Computed values

Task: estimate the r²SCAN result for interstitial H (charge -1; with two electrons trapped on metals) in amorphous In-Ga-O with In:Ga = 1:5 (remark: not checked against measurements; a learned potential made the glass; without the cell's charged background, about 0.2 eV higher per unit of positive charge; with the core hole its sign may differ; some sites include a lasting rearrangement of the glass; most sites are probably less stable than at charge +1).
Answer: ΔBE(O 1s) (initial state, with defect minus without for the same atoms, mean over non-OH O at r ≤ 4 Å from the defect, 8-site average) -0.10 eV, ΔBE(O 1s) (initial state, with defect minus without for the same atoms, mean over non-OH O at r ≤ 4 Å from the defect, min over 8 sites) -0.30 eV and highest of 8 per-site averages of the initial-state O 1s XPS binding energy shift for non-hydroxyl oxygen within 4 Å of the defect, with respect to the same atoms in its absence 0.00 eV

Q: What does LAK ΔSCF on r2SCAN geometries give for an In atom (with a share of the trapped electrons; neighbours O at 2.14, 2.20, 2.26, 2.26 and 2.40 Å; nearest metal Zn at 2.85 Å; 2.25 Å from the defect) at an O vacancy (charge 0; the missing O was bonded to 2 In, 1 Ga and 1 Zn; nearest metals Zn at 1.4 Å, In at 2.3 Å, In at 2.4 Å, Ga at 2.4 Å and Zn at 3.5 Å) in amorphous In-Ga-Zn oxide (In:Ga:Zn = 2:1:1) (remark: not checked against measurements; a learned potential made the glass; it may ionize in a larger cell)?
A: The ΔBE(In 3d) relative to the In mean in the defect-free film is -0.93 eV.

Task: estimate the DD-r2SCAN result for Co_Ga in ZnGaInO4 in P2/m (cation-ordered cell, M = 4 μB at charge 0, M = 3 μB at charge -1) (remark: such values missed their lab check).
Answer: vertical optical emission energy, conduction band to defect, charge 0 before capture 0.41 eV, vertical electron photoionization energy of the defect in charge state -1 2.65 eV, classical (Franck-Condon) emission energy for radiative hole capture at charge -1 1.43 eV and vertical valence-band-to-defect transition energy, initial charge 0 3.67 eV

Q: What does DFT-LDA give for Hf0.5Zr0.5O2:(Lu,Ta) in the polar Pca2₁ phase, on 12.5% and 12.5% of cation sites respectively (cell and ions relaxed to zero stress, single Hf12Zr12Lu4Ta4O64 SQS cell) (remark: not checked against measurements)?
A: The orientationally averaged ε∞ is 5.37.

Task: estimate the GGA-PBEsol result for Cr at the Cu/α-Al2O3 coincidence phase boundary, (111) plane of Cu against the O-terminated (0001) plane of α-Al2O3 (areal solute density 1/0.72 nm⁻², commensurate 13:4 surface cells, θ = 13.9°, ε(Al2O3) = -4.2%, -4.2%) (remark: not checked against measurements; an idealized interface, with no sites tried inside the Al2O3; a lower, rearranged form isn't counted).
Answer: segregation energy at the preferred site with respect to the substitutional position in bulk Cu (negative = exothermic) -3.41 eV

Q: What does LAK on r2SCAN geometries give for a Ga atom (neighbours O at 1.87, 1.93, 1.96, 1.96 and 2.19 Å; nearest metal Ga at 2.96 Å; 4.47 Å from the defect) at an O vacancy holding two H (charge +1; as one H on metal and a hydroxyl; the missing O was bonded to 3 Ga; nearest metals Ga at 1.9 Å, Ga at 1.9 Å, Ga at 2.5 Å, Ga at 3.3 Å and Ga at 3.5 Å) in amorphous Ga2O3 (remark: not checked against measurements; a learned potential made the glass; the isotropic part lacks core polarization; this form is never the stable one in HSE06)?
A: The Fermi contact term of the ⁶⁹Ga nucleus is 79.6 MHz, the principal ⁶⁹Ga hyperfine coupling constant of smallest magnitude is 78.0 MHz, the ⁶⁹Ga hyperfine tensor eigenvalue of second-largest magnitude is 78.4 MHz and the principal ⁶⁹Ga hyperfine coupling constant of largest magnitude is 82.3 MHz.

Q: What does r2SCAN+rVV10 give for one NO molecule on free-standing monolayer h-BN with a six-atom hole (one ring) whose 6 rim atoms each carry one H (in its physisorption well) (remark: the molecule can also react with the sheet)?
A: The calculated gap between the highest occupied and lowest unoccupied states at Γ for a sheet supercell of 72 atoms is 0.99 eV.

Task: estimate the ωB97M(2)//PBE0-D3(BJ) result for the gas-phase reaction SiH(NMe2)3 → SiH(NMe2)2 + NMe2 (remark: not checked against measurements).
Answer: bond dissociation energy at 298 K (as an enthalpy) 411.7 kJ/mol